First-principles data

At the DFT-HSE06 level, La2PtO2 [I4/mmm] shows a computed minimum direct band gap of 1.42 eV, a computed band gap including spin-orbit coupling of 1.24 eV and a computed SOC-corrected minimum direct gap of 1.24 eV. At the DFT-r2SCAN level, Mn2Al3 [I4/mmm] shows a DOS at the Fermi level of 0.34 per eV per atom. At the DFT-r2SCAN level, Fe4Rh [R-3m] shows a volume-normalised absorption cross-section of a small spherical particle in water over 400–700 nm of 14 μm²/μm³ and a volume-normalised absorption cross-section of a small spherical particle in water over 700–1350 nm of 4.8 μm²/μm³. At the DFT-HSE06 level, TaVO4 [C2/m] shows a size of the largest magnetic moment inside any vanadium atomic sphere of 1.48 μB. At the DFT-r2SCAN level, BaY2AgAu2In3 [Amm2] shows an E_f of -0.65 eV/atom. According to r²SCAN+rVV10, BaAg4Sb3 [P4/mmm] has an unscreened Drude ħω_p of 3.61 eV, an energy of the lowest-lying plasmon of 11.46 eV, a percentage of solar radiation absorbed by an opaque slab of 54 %, a light transmittance τv of a 10 nm layer of 31 %, a hyperbolic bandwidth of 0.00 eV and an avg. Im ε_inter for λ from 800 to 2500 nm of 12. According to DFT-r2SCAN, the Mössbauer hyperfine parameters of 119Sn in AgIn6Sn2 [C2/m] has a Sn Mössbauer shift δ (w.r.t. CaSnO3 or SnO2) of 2.62 mm/s, a ΔEQ(Sn) of 0.56 mm/s, a zz component of the Sn electric-field-gradient tensor in its principal axis system of -6.74 ×10²¹ V/m² and an EFG asymmetry parameter η at the Sn site of 0.05. According to r²SCAN+rVV10, PdBi4 [P4/nbm] has a shear modulus of 13.4 GPa, a Young's modulus (Y) of 37.6 GPa, a Poisson ratio of 0.40, a crystallographic density Dx of 11.3 g/cm^3, a bulk modulus (K) of 61.7 GPa and a universal anisotropy index (5G_V/GR + KV/KR − 6) of 2.7. At the r²SCAN+rVV10 level, NaNpCl5 [C2/c] shows a Np magnetic moment of 2.84 μB. According to DFT-r2SCAN, Ca2Rh5GaGe2 [P4/mbm] has a ρλ along the worst axis of 52.6 ×10⁻¹⁶ Ω m². At the DFT-r2SCAN level, Ca2AlSi2 [P4/mbm] shows a reflectance (λ = 450 nm) of 49 %, a reflectance (λ = 550 nm) of 49 %, a reflectance (λ = 633 nm) of 40 % and a reflectance (λ = 650 nm) of 41 %. According to DFT-r2SCAN, Sr2Pd3 [Cmce] has a DOS at the Fermi level of 0.22 per eV per atom. At the DFT-r2SCAN level, Mg2Au6ZnAl [P-1] shows an absorptive part of the interband relative permittivity at 0.5 eV of 83, an absorptive part of the interband relative permittivity at 0.75 eV of 65, an absorptive part of the interband relative permittivity at 1 eV of 46, an absorptive part of the interband relative permittivity at 1.25 eV of 29, an absorptive part of the interband relative permittivity at 1.5 eV of 22 and an absorptive part of the interband relative permittivity at 2 eV of 15. At the DFT-r2SCAN level, ScTiCo4 [F-43m] (remark: metallic, and in good metals electrons carry most of the heat) shows a Wiedemann–Franz estimate of κe at T = 300 K of 17 W/mK, a bulk modulus divided by modulus of rigidity of 2.79, a longitudinal speed of sound of 5.74 km/s, a transverse elastic wave velocity vt of 2.83 km/s, an average sound velocity of 3.17 km/s, a Debye temperature of 402 K and a minimum lattice contribution to the thermal conductivity of 1.1 W/mK. According to r²SCAN+U, NiAlW2O8 [P1] has a W–O nearest-neighbor distance of 1.81 angstrom, an Al–O nearest-neighbor distance of 1.85 angstrom and a Ni–O nearest-neighbor distance of 1.97 angstrom. According to r²SCAN+rVV10, Ba8AuAs5 [I-4] has an average Bader volume of Ba of 29.0 Å³, an average Bader volume of Au of 41.3 Å³ and an average Bader volume of As of 43.0 Å³. At the DFT-r2SCAN level, CaLaNi2Pt6B2 [Cmmm] shows an average Bader volume of Ca of 13.8 Å³, an average Bader volume of La of 18.5 Å³, an average Bader volume of Ni of 13.4 Å³, an average Bader volume of Pt of 19.4 Å³ and an average Bader volume of B of 6.5 Å³. According to DFT-r2SCAN, Mo2P [P21/m] has a computed band gap of 0.00 eV. At the r²SCAN+U level, Cu4O(PO4)2 [P-1] shows a computed minimum direct band gap of 2.23 eV. According to r²SCAN+rVV10, C2H8N10O4 [P21/c] has a conduction-band effective mass at 16° from [10−1] of 7.5 m0, an electron effective mass m* along a direction tilted 23° from the reciprocal axis a* of 13 m0 and an electron mass parallel to the b-axis of 15 m0. At the DFT-r2SCAN level, Ta6VMo [I4/mmm] shows a 11 component of the elastic stiffness tensor in Voigt notation of 308 GPa, a 12 component of the elastic stiffness tensor in Voigt notation of 157 GPa, a 13 component of the elastic stiffness tensor in Voigt notation of 144 GPa, a 33 component of the elastic stiffness tensor in Voigt notation of 290 GPa, a 44 component of the elastic stiffness tensor in Voigt notation of 74.7 GPa and a 66 component of the elastic stiffness tensor in Voigt notation of 64.3 GPa. According to DFT-r2SCAN, Ir2VTe6 [C2/m] has a N(EF) with SOC of 0.26 per eV per atom. At the r²SCAN shifted to the HSE06 gap level, Rb3LaO3 [Imma] shows a refractive index along the a axis at 589 nm of 1.84, a RI at 589 nm (along b) of 1.81 and a n (E ∥ c, λ = 589 nm) of 1.84. According to r²SCAN+rVV10, AcPtI [P-3m1] has a ⟨q_Bader⟩(Pt) of -1.18 e, a ⟨q_Bader⟩(Ac) of 1.89 e and a ⟨q_Bader⟩(I) of -0.71 e. According to DFT-r2SCAN, BaPd3In [Imma] has a 44 component of the elastic stiffness tensor in Voigt notation of 21.5 GPa, a 55 component of the elastic stiffness tensor in Voigt notation of 40.7 GPa and a 66 component of the elastic stiffness tensor in Voigt notation of 26.8 GPa. At the r²SCAN shifted to the HSE06 gap level, Ba3Ir2O9 [R-3c] shows a refractive index in the long-wavelength limit of 2.40, an optical dielectric constant of 5.76, a real part of the complex refractive index at 589 nm of 2.79, a birefringence in the long-wavelength limit of 0.095, a birefringence at 589 nm of 0.434 and an energy at which direct absorption first reaches 1 per micrometre of 2.39 eV. According to r²SCAN+rVV10, Na4PbGe2Se6 [C2] has an atomic volume of 25.3 Å³ per atom. According to DFT-r2SCAN, TiPdAl5 [P4/mmm] has a wavelength at the reflectance minimum of 440 nm and a reflectance at the dip minimum of 45 %. According to DFT-r2SCAN, Li2Ga3SbO8 [R-3m] has a mn* parallel to the (001) plane of 0.41 m0 and an electron m* (∥ c) of 0.34 m0. At the DFT-r2SCAN level, Pd9InSn2 [P4/mmm] shows a N(EF) with SOC of 0.56 per eV per atom. At the r²SCAN with spin–orbit coupling level, Na2MgO2 [P2_1/c] shows a SOC-induced valence-band spin splitting of 0.00 meV, a valence-band spin-splitting strength αv of 0.00 eV Å, a spin-orbit-induced spin splitting in the conduction band of 0.00 meV and a spin-splitting parameter α of the conduction band of 0.00 eV Å. According to DFT-r2SCAN, MgAgZn2 [Pmmn] has a nearest-neighbour spacing d(Zn–Zn) of 2.74 angstrom, an Ag–Zn nearest-neighbor distance of 2.75 angstrom and a Mg–Ag nearest-neighbor distance of 2.79 angstrom.